Computed values

In4Ga3AlP8 [#115] | PET-OMat-S (machine-learned potential) | lowest zone-centre optic mode frequency (negative when imaginary) 42.64 cm^-1